DFT results

Calculations on La$_2$PbI$_2$ in #166 (+0.5% isotropic strain within the (001) plane) with vdW-DF3-opt1 yield a calculated electronic band gap of 0.27 eV.

With r²SCAN, we obtain for SrAg$_2$SeTe in #156 a hole effective mass m$_h$* harmonically averaged over directions of 0.299 m0.

With PBEsol+SOC, we obtain for BaMn2Al2 in I4/mmm a net magnetic moment μ of 0.00 μ_B/atom.

Calculations on Ta$_3$V$_2$Al$_6$ in #65 with PET-OMAD-S (machine-learned potential) (remark: without LO-TO splitting) yield a highest Γ-point phonon frequency of 424 cm^-1.